Computed values

Within DFT-r2SCAN, SrCaNi4Ge2 in P-6m2 is found to have an absorptive part of the interband relative permittivity at 0.5 eV of 8.3, an absorptive part of the interband relative permittivity at 0.75 eV of 5.1, an absorptive part of the interband relative permittivity at 1 eV of 5.6, an absorptive part of the interband relative permittivity at 1.25 eV of 10, an absorptive part of the interband relative permittivity at 1.5 eV of 15 and an absorptive part of the interband relative permittivity at 2 eV of 9.2. Within DFT-r2SCAN, MgTiRhPd in F-43m is found to have a CIELAB lightness L* of 75, an a* of -1, a b* value of 1 and a metric chroma C*_ab of 1.